First-principles data

[r2SCAN with semicore states] amorphous InGaZnO4 of low density (5.24 g/cm³), O atom (bonded to 1 In, 1 Ga and 1 Zn at 1.85 to 2.07 Å), defect-free, quenched sample 2 (remark: such values missed their lab check; a learned potential made the glass): quadrupole coupling C_Q of ¹⁷O = 4.40 MHz